Computed values

compound  space group  theory  calculated bandgap [eV]
AlCdPSe  R3m, rhombohedral  hybrid DFT (HSE06)  2.36